Si on the Mg site in cubic ordered Mg0.125Zn0.875Se (F-43m) (atomically ordered alloy) was studied in r²SCAN (remark: this charge state isn't settled), where its Q_Bader(Si), q = +2 equals 2.12 e and its Q_Bader(Si), q = 0 equals 0.90 e.